Cl/Si(100) at a coverage of 3.4 nm⁻² (substrate initially bare with p(2×2) buckled dimers), recoil ejection of Cl from the surface, T = 0 K, cell area A = 1.18 nm², E_recoil = 5.085 eV, outward and ⊥ surface, outermost Cl bound to 1 surface Si, single trajectory by r2SCAN molecular dynamics -> force pulling the Cl atom back toward the surface at 10.14 fs 2.67 eV/Å, force pulling the Cl atom back toward the surface at 22.5 fs 2.35 eV/Å, force pulling the Cl atom back toward the surface at 37.86 fs 1.80 eV/Å, force pulling the Cl atom back toward the surface at 57.89 fs 0.95 eV/Å, force pulling the Cl atom back toward the surface at 81.65 fs 0.44 eV/Å